Computed values

With r²SCAN+rVV10, we obtain for amorphous Si55Al27B11Ti7 oxide (remark: a learned potential made the glass; the cells have voids; this method failed its lab check; its conductivities tend to be low) a 100 K thermal conductivity by the Allen-Feldman (AF) method of 0.436 W/(m·K), a 150 K thermal conductivity by the Allen-Feldman (AF) method of 0.611 W/(m·K), a 200 K thermal conductivity by the Allen-Feldman (AF) method of 0.735 W/(m·K), a 250 K thermal conductivity by the Allen-Feldman (AF) method of 0.824 W/(m·K), a 400 K thermal conductivity by the Allen-Feldman (AF) method of 0.982 W/(m·K) and a 500 K thermal conductivity by the Allen-Feldman (AF) method of 1.04 W/(m·K).
Calculations on a-As38Sb23Te39 (at.%) with r²SCAN+rVV10 (remark: a learned potential made the glass; this method failed its lab check; its conductivities tend to be low) yield a 100 K thermal conductivity by the Allen-Feldman (AF) method of 0.132 W/(m·K), a 150 K thermal conductivity by the Allen-Feldman (AF) method of 0.137 W/(m·K), a 200 K thermal conductivity by the Allen-Feldman (AF) method of 0.139 W/(m·K), a 250 K thermal conductivity by the Allen-Feldman (AF) method of 0.140 W/(m·K), a 400 K thermal conductivity by the Allen-Feldman (AF) method of 0.141 W/(m·K) and a 500 K thermal conductivity by the Allen-Feldman (AF) method of 0.141 W/(m·K).
Calculations on a-(In2O3)0.22(SnO2)0.415(SiO2)0.366 with r²SCAN+rVV10 (remark: a learned potential made the glass; this method failed its lab check; its conductivities tend to be low) yield a 600 K thermal conductivity by the Allen-Feldman (AF) method of 0.736 W/(m·K).
With r²SCAN+rVV10, we obtain for a-(In2O3)0.42(Ga2O3)0.261(WO3)0.319 (remark: a learned potential made the glass; this method failed its lab check; its conductivities tend to be low) a 600 K thermal conductivity by the Allen-Feldman (AF) method of 0.753 W/(m·K).